Calculated properties

When KCdSbBrCl5 [#1] is calculated with PET-OMAD-S (machine-learned potential), the atomic volume is 31.2 Å^3/atom.

We ran r2SCAN meta-GGA on Ba2IrH5 [#107] and found that its atomic volume is 16.4 Å^3/atom.

When Au2CdSnS3Te [#8] is calculated with BEEF-vdW, the atomic volume is 28.4 Å^3/atom.

We ran r2SCAN meta-GGA on Al3InP3As [#25] and found that its atomic volume is 22.3 Å^3/atom.

We ran r²SCAN+D3(BJ)-ATM on Li2ScGaTe4 [#82] and found that its atomic volume is 31.4 Å^3/atom.

We ran BEEF-vdW on LaAl [#194] and found that its atomic volume is 27.0 Å^3/atom.

When Sr4Te3 [#166] (pressurized to 1 GPa) is calculated with r2SCAN meta-GGA, the atomic volume is 40.1 Å^3/atom.

We ran DFT (PBEsol) on Y4Te3S4 [#12] and found that its atomic volume is 26.7 Å^3/atom.

We ran r2SCAN meta-GGA on K6B2As3P [#1] and found that its atomic volume is 30.5 Å^3/atom.

We ran HSE06 hybrid DFT on Cd2Zn2STe2Se [#6] and found that its atomic volume is 28.0 Å^3/atom.

When Pb6CdSe7 [#139] is calculated with MACE-MPA-0 (machine-learned potential), the atomic volume is 29.4 Å^3/atom.

We ran DFT-LDA on double perovskite Sr2AlNbO6 and found that its atomic volume is 11.4 Å^3/atom.